Computed values

formula	symmetry	theory	remark	minimum optical phonon frequency ω_min at the Γ point (imaginary modes negative) [cm-1]
sodium iridium sulfide NaIrS2	No. 164	PET-MAD-S 1.6+D3(BJ) (machine-learned potential)	-	150.1
intermetallic CaMgYZn	No. 99	PET-OMAD-S (machine-learned potential)	-	112.4
intermetallic PtAuGa2	No. 26	SevenNet-0 (machine-learned potential)	doubtful: it relaxed to a cell whose proportions differ from the given one's by over 8%	31.80
Hf2S5SeTi	No. 8	PET-OMat-S+D3(BJ) (machine-learned potential)	-	-60.16